Task: estimate the r2SCAN+U result for Li3NiF5 in Cm.
Answer: density 3.40 g/cm³

Task: estimate the DFT-HSE06 result for Ba3Mg3Bi4 in I-43d.
Answer: theoretical band gap 0.8 eV

Task: estimate the r2SCAN+rVV10 result for chalcopyrite zinc germanium phosphide in I-42d.
Answer: density 4.21 g/cm³, energy above competing phases -46 meV/atom and cohesive energy 3.49 eV/atom
As measured, it has a density of 4.04 g/cm³ (chalcopyrite, 298 K).

Q: What does DFT-r2SCAN give for rhombohedral MoPbRa2O6 in R-3?
A: The density is 8.49 g/cm³ and the cohesive energy is 5.22 eV/atom.